First-principles data

Formula	System	Functional	Remark	Result
Si dangling bond (backed by three O) near the interface of nitrided SiO2 on Si0.75Ge0.25(110) strained to Si	6.1 Å into the amorphous SiO2 from interface 1, total charge 0, reaction: Si• + H2 → Si-H + H	DFT (r2SCAN)	one path at one site in one model; the same calculation in HSE06 missed its lab check	forward barrier height 0.46 eV; reverse barrier 0.06 eV; E_FS − E_IS 0.40 eV
a Si dangling bond (backed by two C and one N) near the interface of nitrided SiO2 on 4H-SiC(11-20)	0.6 Å into the 4H-SiC from interface 1, total charge 0, reaction: Si• + HCl → Si-Cl + H	RPBE	one path at one site in one model; the start is hardly a minimum; the reactants have a lower arrangement; not checked against measurements	forward barrier height 0.01 eV
threefold-coordinated Ge with two Si and one Ge neighbours and an unpaired dangling bond, near SiO2 on relaxed Si0.25Ge0.75(001)	1.4 Å into the Si0.25Ge0.75 from interface 1, total charge 0, reaction: Ge• + HF → Ge-F + H	hybrid DFT (HSE06)	one path at one site in one model; the released atom ends up bonded, not free; not checked against measurements	forward barrier height 1.72 eV; reverse barrier 1.28 eV; E_FS − E_IS 0.44 eV
regular silicon–oxygen bond near the interface of amorphous SiO2 deposited on amorphous InGaZnO4 (model 2)	0.8 Å into the amorphous SiO2 from interface 2, total charge 0, reaction: Si-O + H2 → Si-H + H-O	hybrid DFT (HSE06)	one path at one site in one model; an end point may not be fully relaxed; more than one step, with one saddle converged; the path dips below its start; not checked against measurements	forward barrier height 1.53 eV